First-principles data

## Ag1 Cu2 S4 Sb1 (space group I-42m)
r2SCAN results
remark: without scattering by electrons
κ_lat along the a axis at 300 K from the phonon Boltzmann equation in r2SCAN: 1.63 W/(m·K)
component of the lattice thermal conductivity tensor along b at 300 K (DFT-r2SCAN, BTE): 1.63 W/(m·K)
κL,c(300 K) from DFT (r2SCAN) + phonon BTE: 1.30 W/(m·K)
average LTC at 300 K excluding isotope scattering, from r2SCAN Boltzmann transport calculations: 1.52 W/(m·K)
κL along the highest-κ direction at 300 K (r2SCAN, BTE): 1.63 W/(m·K)

## Cd2 Fe1 O6 Sb1 (space group R3)
r2SCAN results
remark: without scattering by spins
κ_lat along the a axis at 300 K from the phonon Boltzmann equation in r2SCAN: 6.17 W/(m·K)
component of the lattice thermal conductivity tensor along b at 300 K (DFT-r2SCAN, BTE): 6.17 W/(m·K)
κL,c(300 K) from DFT (r2SCAN) + phonon BTE: 5.35 W/(m·K)
average LTC at 300 K excluding isotope scattering, from r2SCAN Boltzmann transport calculations: 5.95 W/(m·K)
κL along the highest-κ direction at 300 K (r2SCAN, BTE): 6.17 W/(m·K)

## rock-salt calcium sulfide (space group Fm-3m)
r2SCAN results
κ_lat along the a axis at 300 K from the phonon Boltzmann equation in r2SCAN: 27.03 W/(m·K)
component of the lattice thermal conductivity tensor along b at 300 K (DFT-r2SCAN, BTE): 27.03 W/(m·K)
κL,c(300 K) from DFT (r2SCAN) + phonon BTE: 27.03 W/(m·K)
mean free path above which phonons carry half of the heat at 300 K (Boltzmann transport, r²SCAN): 41.6 nm
average LTC at 300 K excluding isotope scattering, from r2SCAN Boltzmann transport calculations: 29.23 W/(m·K)
4-phonon to total scattering rate ratio for heat-carrying modes (phonon BTE, r2SCAN, 300 K): 17.4 %

## Se4 Sn1 Zn2 (space group I-42m)
r²SCAN+rVV10 results
κ_lat along the a axis at 300 K from the phonon Boltzmann equation in r2SCAN: 4.90 W/(m·K)
component of the lattice thermal conductivity tensor along b at 300 K (DFT-r2SCAN, BTE): 4.90 W/(m·K)
κL,c(300 K) from DFT (r2SCAN) + phonon BTE: 7.16 W/(m·K)
mean free path above which phonons carry half of the heat at 300 K (Boltzmann transport, r²SCAN): 73.2 nm
average LTC at 300 K excluding isotope scattering, from r2SCAN Boltzmann transport calculations: 5.81 W/(m·K)
4-phonon to total scattering rate ratio for heat-carrying modes (phonon BTE, r2SCAN, 300 K): 9.6 %